Calculated properties

We ran r2SCAN on r2SCAN+rVV10 geometries on intact adsorbed CoCp(CO)2 on HfO2(001) (monoclinic, clean surface) (at a coverage of 0.95/nm²) (remark: the surface is metastable, as it has a lower form; a bond of the surface opens) and found that its shift of the vacuum level by the adsorbate (relative to the adsorbate-free surface) is -0.47 eV.

We ran r2SCAN on r2SCAN+rVV10 geometries on intact adsorbed B(OMe)3 on silanol-terminated SiO2 (α-cristobalite, (101) face) with 4.9 single ≡Si–OH sites per nm² (at a coverage of 0.61/nm²) and found that its shift of the vacuum level by the adsorbate (relative to the adsorbate-free surface) is -0.61 eV.

When intact adsorbed H2O on bare Si0.5Ge0.5(100), with buckled dimers (p(2×2)) (coverage 0.82 per nm²) is calculated with r2SCAN on r2SCAN+rVV10 geometries (remark: one random arrangement of the alloy), the shift of the vacuum level by the adsorbate (relative to the adsorbate-free surface) is -0.58 eV.